We ran DD-r2SCAN on Ti on Hf's site next to interstitial Li in monoclinic HfO2 (P21/c) (net spin 0 μB at charge +1 and 1 μB at charge 0) and found that its configuration coordinate displacement ΔQ for the +1/0 transition is 2.33 amu^½ Å and its largest atomic displacement between the +1 and 0 charge states is 0.15 Å.
We ran r2SCAN meta-GGA on a Ga atom (with a share of the trapped electrons; neighbours O at 1.85, 1.87 and 1.89 Å; nearest metal In at 2.79 Å; 1.69 Å from the defect) at an O vacancy (charge 0; the missing O was bonded to 2 In and 1 Ga; nearest metals In at 1.6 Å, Ga at 1.7 Å, In at 2.6 Å, In at 3.3 Å and In at 3.6 Å) in amorphous In-Ga-O with In:Ga = 2:1 (remark: a learned potential made the glass) and found that its change in s-orbital occupation in the atomic sphere relative to the same atom in the defect-free structure is 0.07.